Simulation summary

rhombohedral ordered Sn0.6Si0.4 (R-3m, rhombohedral), (0001) biaxial strain, ε = +2%; r²SCAN; unit cell dimension a: 4.414 angstrom; c lattice constant: 52.68 angstrom; crystal density: 4.622 g/cc; average nearest-neighbor distance ⟨dNN⟩: 2.578 angstrom; distance from silicon to the closest atom in its first coordination shell: 2.352 angstrom; longest center-to-vertex distance in the Si coordination polyhedron: 2.674 angstrom
hexagonal CoB (P-6m2, hexagonal), in the unit cell of RuB; HSE06; theoretical Eg: 0.00 eV; vs experiment: unstrained CoB (Pnma): band gap 0 eV (a metal, no gap)
tetragonal Ga2SiSe (I-42d, tetragonal), applied [100]–[001] shear of +1.5%; MACE-MPA-0+D3(BJ) (machine-learned potential); elastic strain energy: 0.451 meV per atom; shear component of the stress tensor: 0.424 GPa
Mo3Se2S2Te2 (Cm), at 4.5 GPa; r2SCAN+rVV10; longest center-to-vertex distance in the S coordination polyhedron: 2.413 angstrom; volume change: -7.811 %
Pb3Si3N8 (P-6), +0.8% biaxial strain in the (0001) plane; HSE06; theoretical Eg (direct): 1.226 eV; elastic strain energy: 1.314 meV per atom; average in-plane stress (σxx + σyy)/2 (tensile > 0): 2.066 GPa
wolframite-type ScTaO4, +2.4% axial strain along [010] at fixed cross-section; SCAN (remark: doubtful); directionally averaged hole effective mass (harmonic mean): 3.348 m_e
monoclinic ordered W0.75Mo0.25SeTe (Pm, monoclinic), (001) biaxial strain, ε = -1.5%; r2SCAN+D3(BJ); unit cell dimension a: 6.012 angstrom; length of lattice vector b: 3.334 angstrom; c lattice constant: 14.16 angstrom; crystal density: 8.624 g/cc; average nearest-neighbor distance ⟨dNN⟩: 2.613 angstrom; distance from tungsten to the closest atom in its first coordination shell: 2.504 angstrom
orthorhombic CuAu5In2 (Pmm2, orthorhombic), (010) biaxial strain, ε = -1%; MACE-MPA-0 (machine-learned potential); elastic strain energy: 0.682 meV per atom; average in-plane stress (σxx + σyy)/2 (tensile > 0): -0.567 GPa
cubic TiCoP (F-43m, cubic); PET-OMat-S (machine-learned potential); Hill shear modulus: 100.5 GPa; Hill Young's modulus EH: 254.8 GPa; elastic stiffness constant C11: 301.7 GPa; elastic stiffness constant C12: 123.3 GPa; elastic stiffness constant C44: 108.9 GPa; Poisson's ratio (Voigt–Reuss–Hill average): 0.268
orthorhombic La3Pd4Cu4 (Immm, orthorhombic), uniaxial [100] strain of +0.5%; PBEsol; density of states within about 0.4 eV of the Fermi energy: 0.454 states/eV per atom; elastic strain energy: 0.123 meV per atom; longitudinal stress in uniaxial tension (+) or compression (−): 0.450 GPa
tetragonal HoSb2O4Cl (P4/mmm, tetragonal); r2SCAN+SOC; magnetic moment: 0.49 μ_B/atom
monoclinic Sr2AgCd (P2_1/m, monoclinic); WC; average volume per atom: 31.5 Å3/atom